Calculated properties

formula  system  method  average nearest-neighbor distance [Å]  shortest S–neighbor distance in the first coordination shell [Å]  maximum distance from S to its first-shell neighbors [Å]
B1 strontium sulfide  uniaxial strain ∥ [111]: +3.6%, transverse dimensions constant  DFT (PBEsol)  3.025  3.025  3.025